DFT results

Task: estimate the PBE result for substitutional Ir on the Pt site in orthorhombic zirconium platinum silicide (ZrPtSi2) [Pmn21] (1 of 8 replaced) (remark: doubtful: it includes the strain energy of another functional's geometry).
Answer: ΔE_sub -0.14 eV

Q: What does PBEsol+D3 give for substitutional Cl on the I site (2-fold site) in a sheet of tellurium monoiodide (1 of 16 replaced) (remark: doubtful: it includes the strain energy of another functional's geometry)?
A: The ΔE_sub is -0.11 eV.

Task: estimate the MACE-MPA-0 (machine-learned potential) result for substitutional B on the C site (site 3 of 5) in trigonal SnSi4C5 [P3m1] (1 of 15 replaced).
Answer: ΔE_sub 1.57 eV

Q: What does PBE give for Ga substituting for Sn in SnSi3 [P3m1] (1 in 9)?
A: The ΔE_sub is -0.36 eV.

Q: What does optB86b-vdW give for Ga at a substitutional site in germanium-IV (1 of 32 replaced) (remark: doubtful: it includes the strain energy of another functional's geometry)?
A: The ΔE_sub is -0.08 eV.

Task: estimate the r²SCAN result for substitutional Cu on the Ni site in NiAs-type nickel(II) telluride [P63/mmc] (+0.5% (0001) epitaxial strain, dopant fraction 1/16).
Answer: ΔE_sub 0.34 eV

Task: estimate the PET-MAD-S 1.6 (machine-learned potential) result for substitutional P on the Ge site (next to 4 Si) in monoclinic SnSi4Ge5 [Cm] (1 of 15 replaced).
Answer: ΔE_sub 0.26 eV

Q: What does LDA give for substitutional Ge on the As site (site 3 of 7) in monoclinic indium gallium aluminum arsenide (In3GaAl3As7) [Cm] (1 of 21 replaced) (remark: doubtful: it includes the strain energy of another functional's geometry)?
A: The ΔE_sub is 1.20 eV.

Task: estimate the PET-MAD-S 1.6 (machine-learned potential) result for substitutional Ta on the Nb site (site 5 of 8) in monoclinic Nb2CN [Pm] (1 of 16 replaced) (remark: doubtful: the cells may differ in a second way, such as a distortion that only some of them made, so their differences needn't come from the stated change).
Answer: ΔE_sub -0.15 eV

Task: estimate the PET-OMat-S (machine-learned potential) result for substitutional Ba on the K site in cubic potassium sodium titanium fluoride (KNaTiF6) [F-43m] (1 of 4 replaced).
Answer: ΔE_sub -1.73 eV

Task: estimate the r²SCAN result for substitutional In on the Sn site (site 1 of 2) in monoclinic intermetallic Ag5HgSn2 [Pm] (1 of 8 replaced).
Answer: ΔE_sub -0.40 eV

Task: estimate the revPBE+D3(BJ) result for substitutional B on the Zn site in zinc metagermanate ilmenite (1 of 8 replaced) (remark: doubtful: it includes the strain energy of another functional's geometry).
Answer: ΔE_sub 0.99 eV

Task: estimate the LDA result for substitutional Ge on the As site (site 2 of 3) in monoclinic Ga4AlP2As3 [Cm] (1 of 9 replaced).
Answer: ΔE_sub 1.09 eV

Q: What does PBE give for substitutional Hf on the Zr site in cubic Zr4H7O [P-43m] (1 of 8 replaced)?
A: The ΔE_sub is 0.25 eV.

Task: estimate the MACE-MPA-0 (machine-learned potential) result for Sb substituting for Ge (site 2 of 2) in Ge3Si3N8 [C2] (1 in 6).
Answer: ΔE_sub 2.54 eV

Q: What does AM05 give for substitutional C on the N site (next to 4 Hf and 2 Zr) in cubic hafnium zirconium nitride (Hf3ZrN4) [Pm-3m] (1 of 16 replaced) (remark: doubtful: it includes the strain energy of another functional's geometry)?
A: The ΔE_sub is 1.68 eV.